First-principles data

According to r²SCAN, Zn₇S₆Se (space group R3m, #160) (remark: doubtful) has a phonon thermal conductivity along the c-axis at 300 K of 16.86 W m⁻¹ K⁻¹.
At the r²SCAN level, PbGe₂ (space group I4₁/amd, #141) (remark: doubtful; metallic, and in good metals electrons carry most of the heat; the lattice part leaves out scattering by electrons, so may be too high) shows a phonon thermal conductivity along the c-axis at 300 K of 9.547 W m⁻¹ K⁻¹.
According to GGA-PBEsol, MgHfO3 (space group R3c) (remark: doubtful) has a phonon thermal conductivity along the c-axis at 300 K of 12.27 W m⁻¹ K⁻¹.
According to GGA-PBEsol, In3AlAs4 (space group P3m1) (remark: doubtful) has a phonon thermal conductivity along the c-axis at 300 K of 12.07 W m⁻¹ K⁻¹.